Formula  Symmetry  System  Method  Remark  Formation energy from the elements [eV atom⁻¹]
TiCoB$_{3}$ (titanium cobalt boride)  Cmcm, #63  -  r²SCAN  -  -0.75
ZnSiP$_{1.5}$As$_{0.5}$  I$\bar{4}$2d, #122  disordered solid solution  r²SCAN  -  -0.37
Al$_{0.25}$B$_{0.75}$N  P6$_{3}$/mmc, #194  disordered solid solution  r2SCAN+rVV10  The cell didn't keep the structure that is given, since its atoms moved up to 1.1 Å from their sites, so its values are those of a distorted form  -1.24
Sr0.967Ag0.033O  Fm-3m  random alloy  r²SCAN  -  -2.87